First-principles data

Cu3ZnAl2 (Imma) (-2.4% biaxial strain in the (001) plane) was studied in r2SCAN meta-GGA (remark: doubtful), where its ΔE vs. the undeformed cell equals 14.71 meV atom⁻¹.

orthorhombic carbon disulfide (Cmce, #64) (under 1 GPa) was studied in PET-MAD-S 1.6+D3(BJ) (machine-learned potential), where its atomic volume equals 22 A^3/atom.

Within DFT-LDA, trigonal Fe$_2$In (P$\bar{3}$m1, #164) (lattice fixed to that of Fe$_2$Al) is found to have a density of states N(E) averaged over approximately E$_F$ ± 0.2 eV of 0.832 states/eV per atom, a mean carrier speed at the Fermi energy of 3.567 10⁵ m/s, a spin polarization near E$_F$ of -18.84 % and a largest atomic spin magnetic moment of 1.882 Bohr magnetons.

Within HSE06 hybrid DFT, orthorhombic K$_2$CdSn (Cmcm, #63) is found to have a theoretical smallest direct gap of 0.661 eV.

zinc-blende Si$_{0.5}$Ge$_{0.5}$ (+2% uniaxial deformation along [001], cell otherwise fixed) was studied in PBE0, where its theoretical bandgap energy equals 1.7 eV. Experimentally, Si0.5Ge0.5 (alloy, amorphous) has an optical gap of 1.45 eV (film, hydrogenated a-Si,Ge:H, about 50 at.% Ge, glow discharge, Tauc plot).

tetragonal Mg$_7$CuO$_8$ (P4/mmm, #123) was studied in r2SCAN+rVV10, where its magnetization M equals 0.1 μB/atom.

trigonal InAl$_2$N$_2$As (P3m1, #156) (lattice fixed to that of GaAl$_2$N$_2$As) was studied in vdW-DF2, where its optical extinction coefficient at a wavelength of 589 nm equals 2.064, its RI at 193 nm equals 1.568 and its optical extinction coefficient at a wavelength of 193 nm equals 1.695.

trigonal W$_2$Mo$_2$S$_5$Te$_3$ (P3m1, #156) (uniaxial strain ε = -0.8% along [11$\bar{2}$0]) was studied in r2SCAN+D3(BJ), where its cell length a equals 3.293 Å, its cell parameter along the c axis equals 26.00 Å, its volumetric mass density equals 7.535 g cm⁻³, its average distance from each atom to its closest neighbor equals 2.487 Å, its shortest W–neighbor distance in the first coordination shell equals 2.412 Å and its maximum first-shell bond length around tungsten equals 2.707 Å.

rhombohedral RuYF$_6$ (R$\bar{3}$m, #166) was studied in WC (remark: doubtful: it includes the strain energy of another functional's geometry), where its ΔE$_f$ equals -2.7 eV atom⁻¹.

tetragonal Cu$_5$SnSi (P4/mmm, #123) was studied in r2SCAN meta-GGA, where its atomic volume equals 14 A^3/atom.

Within SCAN, orthorhombic Li$_2$SiSe$_3$ (Cmc2$_1$, #36) (remark: doubtful) is found to have a hole effective mass (harmonic mean over directions) of 1.120 m₀.

Within r2SCAN meta-GGA, Bi2CN2O2 (P-3m1) is found to have a hole effective mass (harmonic mean over directions) of 0.994 m₀, a G$_{Hill}$ of 25.16 GPa, an isotropic Young's modulus in the Voigt–Reuss–Hill (VRH) scheme of 69.94 GPa, a C11 of 141.3 GPa and a C12 of 74.97 GPa.